Calculated properties

monoclinic TbTaO4 (No. 15) by r2SCAN → wavenumber of the most intense infrared band 550 1/cm, absolute infrared intensity of the most intense band 1291 km/mol, total infrared intensity 5852 km/mol, maximum polar LO phonon wavenumber 834 1/cm
monoclinic Y2IrO6 (No. 14) by r2SCAN and HSE06 → wavenumber of the most intense infrared band 581 1/cm, absolute infrared intensity of the most intense band 1086 km/mol, total infrared intensity 9070 km/mol, maximum polar LO phonon wavenumber 733 1/cm
trigonal BiB2O4(OH) (No. 144) by r2SCAN → wavenumber of the most intense infrared band 1016 1/cm, absolute infrared intensity of the most intense band 1176 km/mol, total infrared intensity 9202 km/mol, maximum polar LO phonon wavenumber 3577 1/cm
alpha-quartz-type BeF2 by r2SCAN → wavenumber of the most intense infrared band 764 1/cm, absolute infrared intensity of the most intense band 792 km/mol, total infrared intensity 1435 km/mol, maximum polar LO phonon wavenumber 995 1/cm